DFT results

| compound | case | theory | remark | ⁷¹Ga quadrupolar coupling constant C_Q [MHz] |
|---|---|---|---|---|
| glassy InGaZnO4 | Ga atom (bonded to 4 O; 3.20 Å from the defect) at an O vacancy holding one H (charge +1; as H on metal; the missing O was bonded to 1 Ga and 2 Zn; nearest metals Ga at 1.7 Å, Zn at 2.2 Å, Zn at 2.3 Å, Ga at 3.2 Å and Ga at 3.4 Å) | HSE06 on r²SCAN geometries | such values missed their lab check; a learned potential made the glass | -28.5 |